{"compound": "ordered Sn0.4Ge0.6Te", "space_group": "No. 12", "method": "HSE", "calculated bandgap [eV]": 0.42}
{"compound": "WS2", "space_group": "P63/mmc", "system": "-1% biaxial strain in the (0001) plane", "experiment": "unstrained WS2 (P63/mmc): band gap 1.35 eV (indirect, bulk)", "method": "HSE", "calculated bandgap [eV]": 1.43}
{"compound": "NbTaO5", "space_group": "No. 11", "system": "-3.6% uniaxial strain along [010]", "method": "HSE06@PBE", "calculated bandgap [eV]": 4.21}
{"compound": "NiCo3B2", "space_group": "No. 42", "system": "+1.5% uniaxial strain along [010]", "method": "GGA-PBEsol", "calculated bandgap [eV]": 0.00}